1. Cu2ThBa2S5 (space group C2/m), (010)-oriented surface, 4.1 Å film: HSE surface energy σ 0.55 J/m2
2. CuHfP2 (space group P4/nmm), (100) surface, 10.6 Å film: WC surface energy σ 1.64 J/m2
3. Fe5Ga (space group Cmmm), (100) surface, 7.8 Å film: MACE-MPA-0 (machine-learned potential) surface energy σ 2.16 J/m2
4. ordered Cs0.5Rb0.5CdP (space group P-3m1), (11-20)-oriented surface, 11.0 Å film: LDA (remark: doubtful: it includes the strain energy of another functional's geometry) surface energy σ 0.49 J/m2